First-principles data

Ba2SbO4 (I4/mmm, tetragonal) by r²SCAN+rVV10 → crystallographic density Dx 6.41 g/cm³, cohesive energy 5.10 eV per atom, density of states at the Fermi energy 0.09 per eV per atom
NiRhVO5 (C2/c, monoclinic) by r²SCAN+U → crystallographic density Dx 5.06 g/cm³, decomposition energy ΔEd (compound minus competing phases) 42 meV per atom
LiErTe2 (I4_1/amd, tetragonal) by r²SCAN+rVV10 → crystallographic density Dx 6.35 g/cm³, decomposition energy ΔEd (compound minus competing phases) 27 meV per atom
Ba3WO6 (R-3c, rhombohedral) by r2SCAN → crystallographic density Dx 6.39 g/cm³, decomposition energy ΔEd (compound minus competing phases) 44 meV per atom, cohesive energy 6.01 eV per atom
alpha-CaF2 by PBE → crystallographic density Dx 3.10 g/cm³, cohesive energy 5.33 eV per atom; vs experiment: density = 3.18 g/cm³ (cubic, 293 K), cohesive energy = 5.35 eV per atom
Tl4TeO5 (P-1, triclinic) by r²SCAN+rVV10 → crystallographic density Dx 9.44 g/cm³, decomposition energy ΔEd (compound minus competing phases) 13 meV per atom, cohesive energy 3.59 eV per atom
BeHF (C2/m) by r²SCAN+rVV10 → crystallographic density Dx 1.52 g/cm³, cohesive energy 4.14 eV per atom
LaAuO2 (Pnnm, orthorhombic) by r2SCAN → crystallographic density Dx 8.94 g/cm³, decomposition energy ΔEd (compound minus competing phases) 189 meV per atom, cohesive energy 5.50 eV per atom
TiNiGe (R-3m, rhombohedral) by r2SCAN → crystallographic density Dx 6.81 g/cm³, cohesive energy 4.98 eV per atom, density of states at the Fermi energy 0.37 per eV per atom; vs experiment: TiNiGe (NiTiSi type, Pnma): density = 7.11 g/cm³ (293 K, X-ray density, X-ray diffraction)
MgNiRh2B (P2/m, monoclinic) by r2SCAN → crystallographic density Dx 8.18 g/cm³, decomposition energy ΔEd (compound minus competing phases) 38 meV per atom, cohesive energy 5.13 eV per atom, density of states at the Fermi energy 0.42 per eV per atom
Na2Fe2MoO5 (C2, monoclinic) by r²SCAN+U → crystallographic density Dx 5.09 g/cm³, decomposition energy ΔEd (compound minus competing phases) 22 meV per atom
Sr(OH)2·2H2O (Cm, monoclinic) by r2SCAN → crystallographic density Dx 2.57 g/cm³, decomposition energy ΔEd (compound minus competing phases) 39 meV per atom, cohesive energy 3.91 eV per atom
K2AgNiF6 (Fm-3m, cubic) by r2SCAN → crystallographic density Dx 4.14 g/cm³, decomposition energy ΔEd (compound minus competing phases) -7 meV per atom, cohesive energy 3.80 eV per atom, density of states at the Fermi energy 0.15 per eV per atom
CaLa2Pt2 (P4/mbm, tetragonal) by PBE → crystallographic density Dx 8.76 g/cm³, decomposition energy ΔEd (compound minus competing phases) 4 meV per atom, cohesive energy 5.24 eV per atom, density of states at the Fermi energy 0.81 per eV per atom
ordered Hg0.25Zn0.75 (R-3m, rhombohedral) by r2SCAN → crystallographic density Dx 9.65 g/cm³, cohesive energy 1.09 eV per atom, density of states at the Fermi energy 0.286 per eV per atom
KHPO3F (P2_1/c, monoclinic) by r²SCAN+rVV10 → crystallographic density Dx 2.50 g/cm³, decomposition energy ΔEd (compound minus competing phases) 14 meV per atom, cohesive energy 4.62 eV per atom